1. wurtzite beryllium oxide in P6_3mc, H in an interstitial position (H_i), in the q = -1 charge state: PBEsol H–Be interatomic distance (3 closest Be neighbours) 1.45 Å, radial force constant kr between H and each of its 3 nearest Be neighbours 3.7 eV/Å², H–O interatomic distance (3 closest O neighbours) 2.00 Å, radial force constant kr between H and each of its 3 nearest O neighbours 4.6 eV/Å², H–O distance (4th to 6th nearest O atoms) 2.04 Å, radial spring constant between hydrogen and the 4th to 6th closest oxygen atoms 5.0 eV/Å²